## ordered Hf0.25Ti1.75ZnN (Aem2), far pair
DFT-HSE06 results
remark: doubtful: it includes the strain energy of another functional's geometry
E_int of the pair (< 0 for attraction): -0.020 eV

## Ti12AgZn3 (P4/mmm), substitutional Ga impurity at the Zn site (site 1 of 2), 1 in 6
DFT-HSE06 results
N(E) within ~0.4 eV of E_F: 0.872 states/eV per atom

## TiTaCN (R3m), (11-20) surface, 9.2 Å film
DFT-PBEsol results
work function Φ: 3.69 eV

## Co4Cu, slab model of the (110) surface, about 12 Å thick ({210} on the underlying cubic axes), with Ru for the outermost Co
DFT-PBEsol results
work function Φ: 4.45 eV

## FeCo3 (P-3m1), (10-10) surface plane, 10.6 Å film
DFT-HSE06 results
remark: doubtful
work function Φ: 4.53 eV

## barium hafnium sulfide (Pnma), (001) surface plane, 3.5 Å film
DFT-PBEsol results
average nearest-neighbor distance ⟨d_NN⟩: 2.551 Å
vertical distance between the film's topmost and bottommost nuclei: 2.122 Å
minimum interatomic distance: 2.392 Å

## RbCa2Cl5 (Immm), (100) surface plane, 8.4 Å film
DFT-r2SCAN results
ionization potential (IP): 6.97 eV

## Sc2TiAs3 (I4/mmm), (110) surface plane, 10.6 Å film
WC results
calculated electronic band gap: 0.00 eV

## NbMo3S4Se4 (Pmm2), substitutional Te impurity at the Se site (next to 3 Mo), 1 in 8
HSE06+D3(BJ) results
N(E) within ~0.4 eV of E_F: 0.238 states/eV per atom

## magnesium orthovanadate (Cmce), substitutional Na impurity at the vanadium site, 1 in 4
DFT-r2SCAN results
total spin magnetic moment of the cell: 2 μB
maximum site-projected spin moment: 0.735 μB

## Sr2Zr3O8 (C2/m)
DFT-PBEsol results
K_0: 114 GPa

## TiWN (I4_1md), (110) surface plane, 4.5 Å film
DFT (LDA) results
N(E) within ~0.2 eV of E_F: 0.960 states/eV per atom